DFT results

Compound & System & Functional & Remark & Lower-bound estimate of the decadic logarithm of the uptake-rate ratio of oxidised Cu to SiO$_2$ at 250 °C & Lower-bound estimate of the decadic logarithm of the uptake-rate ratio of oxidised Cu to SiO$_2$ at 400 °C & Lower-bound estimate of the decadic logarithm of the uptake-rate ratio of oxidised Cu to SiO$_2$ at 550 °C & Upper estimate of the log10 relative uptake rate, surface-oxidized Cu versus SiO$_2$, at 250 °C & Upper estimate of the log10 relative uptake rate, surface-oxidized Cu versus SiO$_2$, at 400 °C & Upper estimate of the log10 relative uptake rate, surface-oxidized Cu versus SiO$_2$, at 550 °C \\
\hline
OH-terminated Cu$_2$O(100) (5.6 bridging groups per nm², a model for native Cu oxide) relative to OH-terminated amorphous SiO$_2$ (4.1 groups per nm²) & initial uptake of MoCl5 after the inhibitor aniline (100 Pa; a full layer wherever it stays), precursor at 10 Pa & transition-state theory on r2SCAN+rVV10 (no better than guessing on published processes) & this method missed its lab check on sticking probabilities; first steps on ideal surfaces, not a film's selectivity; one patch of a glass that a learned potential made; the limits are for a further step that takes 1 s or no time; the slab has a lower form; this approach missed its lab check on selectivity; uptake on SiO2 may be too low; uptake on oxidised Cu is rough & -15.1 & -11.6 & -9.4 & -12.6 & -9.7 & -7.8 \\